First-principles data

formula  system  method  remark  IS energy referenced to the separated reactants, neutral dangling bond and gas-phase HF [eV]  energy at the top of the minimum-energy path relative to the unreacted neutral dangling bond and isolated HF [eV]  final-state energy, E_FS, with the bare neutral dangling bond and HF in the gas phase as the energy zero [eV]
Ge_2Si≡Ge• centre near the interface of SiO2 on relaxed Si0.25Ge0.75(001)  0.5 Å into the Si0.25Ge0.75 from interface 2, total charge 0, reaction: Ge• + HF → Ge-F + H  HISS  one path at one site in one model; the released atom ends up bonded, not free; not checked against measurements  0.00  1.41  -0.18